Computed values

At the LDA level, WGeSi [Cm] shows a density of states within about 0.4 eV of the Fermi level of 0.196 states/eV per atom.
At the r²SCAN level, Sr3ZrHf2O9 [Cmmm] (remark: doubtful) shows a hole mass (harmonic mean over directions) of 1.248 m_e.
According to SCAN, a two-dimensional crystal of WMoTe4 [C2/m] (2 layers thick) has a theoretical band gap of 1.06 eV.
According to GGA-PBEsol, the (101) surface of FeSn2 [I4/mcm] (8.1 Å film) (remark: not the ground state) has a density of states within about 0.2 eV of the Fermi level of 0.806 states/eV per atom, a spin polarisation near the Fermi level of -32.87 % and a largest spin moment on one atom of 2.085 μB.
At the r2SCAN+D4 level, NaCd2Ga [F-43m] shows a volume of 20.7 Å³ per atom.
At the MACE-MPA-0 (machine-learned potential) level, K2AlBZrO6 [R3m] shows a bulk modulus of 42 GPa.
At the LDA level, the neutral point defect Va_Al in B3 AlAs (supercell size: 32 atoms) (remark: doubtful: the moment doesn't fit the electron count, so bands are partly filled on this k-mesh) shows a net spin moment of the cell of 1.677 μB and a largest spin moment on one atom of 0.285 μB.
According to PBE+D3(BJ), a two-dimensional crystal of Sn3MgO4 [Amm2] (2 layers thick) (remark: doubtful) has an ionization potential of 4.19 eV.
At the GGA-PBEsol level, the neutral point defect Va_Y in LaYSi [I4/mmm] (supercell size: 30 atoms) shows a mean outward shift of the defect site's first shell of neighbours of -0.151 Å and a largest shift of a host atom of 0.595 Å.
According to PET-OMAD-S (machine-learned potential), the (010) surface of Ge3SSeTe [Cm] (6.0 Å film) has a surface energy of 0.49 J/m².
According to GGA-PBE, the neutral point defect Li_i in GaN [P6_3mc] ((0001) biaxial strain ε = +4.5%, 36-atom cell, N-rich limit) has a defect formation energy of 1.32 eV.
At the GGA-PBE level, Ga2AlN2Sb [Cm] shows a density of 4.834 g/cm³, a mean distance to the nearest neighbour of 2.048 Å, a lattice constant a of 15.71 Å, a lattice constant b of 3.273 Å, a lattice constant c of 8.572 Å and a β of the conventional cell of 99.63 °.
At the r²SCAN level, the (001) AuBe surface [P2_13] (9.3 Å thick film) shows a work function of 4.74 eV.
According to vdW-DF-cx, the (010) Si2N2O surface [Cmc2_1] (5.5 Å thick film) has an electron affinity of 3.91 eV.
At the r²SCAN level, ScNi4N5 [P4/mmm] shows a density of states within about 0.4 eV of the Fermi level of 0.856 states/eV per atom, a spin polarisation near the Fermi level of 2.75 % and a largest spin moment on one atom of 0.285 μB.
At the r²SCAN level, the (10-10) Hf2CN surface [P-3m1] (8.2 Å thick film) shows a work function of 3.49 eV.
According to PBE0@PBE, a sheet of As2Se3 [C2/m] (4 layers) has a theoretical smallest direct gap of 1.720 eV. Measurements on bulk As2Se3 (phase not stated) find a smallest direct gap of 2.2 eV (single crystal, optical absorption and photoconduction).
According to GGA-PBE, the point defect S_N (next to 3 Ge and 1 Zn) in ZnGeN2 [R3m] (1 out of 14) has a lattice constant a of 3.303 Å, a lattice constant c of 16.11 Å, a mean distance from the doped site to its 4 nearest neighbours of 2.360 Å and a change in volume per atom of 5.910 %.
At the optB88-vdW level, a two-dimensional crystal of 1T-HfSe2 [P-3m1] (1-layer) shows a cleavage energy of 0.39 J/m².
At the PBE+D3(BJ) level, 2H β-GaSe shows a mean electron mass of 0.11 electron masses. When GaSe (P63/mmc) is measured, the electron mass is 1.6 m_e (hexagonal, along c).
According to GGA-PBE, the (11-20) Sc2CO surface [P-6m2] (3.8 Å thick film) (remark: doubtful: it includes the strain energy of another functional's geometry) has a surface energy of 1.18 J/m².
At the vdW-DF2 level, the (001) clinopyroxene MgGeO3 surface (7.6 Å thick film) shows an electron affinity of 5.10 eV.
At the revTPSS level, WMoAl6 [P-1] shows a net moment of 0.12 μB per atom.
According to PBE+D3, α-SnO [P4/nmm] (remark: doubtful: it includes the strain energy of another functional's geometry) has an energy of formation of -1.21 eV per atom. In the lab, it shows a formation enthalpy of -68.4 kcal/mol (single crystal, 298 K).